spinel CoCr2O4 [No. 227] / r2SCAN meta-GGA / mean spins with what they induce (Co): 2.86 μB / mean spins with what they induce (Cr): 2.93 μB
F6Fr2ScTl [No. 225] / r2SCAN meta-GGA / volume: 21 Å³/atom
Cl6CrK2Pb [No. 2] / r2SCAN+U+rVV10 / net moment: 0.0 μB/atom
C5H3N2S2 [No. 4] / r2SCAN+rVV10 / mean Bader charge (C): 0.16 e / mean Bader charge (H): 0.09 e / mean Bader charge (N): -1.30 e / mean Bader charge (S): 0.78 e
Bi2Pd4Pt [No. 12] / r2SCAN meta-GGA / states at Fermi level with spin-orbit coupling: 0.43 per eV per atom
HfAs2 [Pnma] / r2SCAN meta-GGA / states at the Fermi level per eV per atom of its element (Hf 5d): 0.12 / states at the Fermi level per eV per atom of its element (As 4s): 0.010 / states at the Fermi level per eV per atom of its element (As 4p): 0.056
Al7Ca3Ir4 [No. 12] / r2SCAN meta-GGA / resistivity times mean free path along worst axis: 31.8 ×10⁻¹⁶ Ω m²
MoMn2GeN [P4/mbm] / r2SCAN with spin–orbit coupling / magnetic anisotropy constant: -0.88 MJ/m³ / magnetic anisotropy energy: -0.17 meV per magnetic atom